First-principles data

Sb2Se3 in P21/c, sheet, 1 layer
functional: vdW-DF-C09
electron affinity (EA): 3.77 eV
experimental value: Sb2Se3 (Pnma): electron affinity = 4.15 eV

Cl2HRb3, film, in (11-20) orientation,, approximately 9 Å thick, {110} in cubic notation, with cesium replacing the outermost rubidium
functional: HSEsol
electron affinity (EA): 0.74 eV

ScBi3O6 in P21/c, (010) surface, 9.2 Å film
functional: DFT (LDA)
electron affinity (EA): 3.53 eV

Ga2SeTe in Pnma, freestanding sheet, 1-layer
functional: r²SCAN+rVV10
electron affinity (EA): 3.82 eV

MgCd2HgTe4, (11-20) film, about 9 Å thick, with Se for the outermost Te
functional: BEEF-vdW
electron affinity (EA): 4.55 eV

lanthanum oxide bromide(100) slab in P4/nmm, film thickness 12.3 Å
functional: DFT-PBEsol
electron affinity (EA): 1.79 eV

RhSbSe4, As_{Se} center (next to 1 Rh and 2 Sb) in a sheet, on 1 of 24 sublattice sites
functional: DFT-HSE06
electron affinity (EA): 5.79 eV

Cd5S4Se(100) slab in I-4, film thickness 13.9 Å
functional: DFT (LDA)
electron affinity (EA): 5.14 eV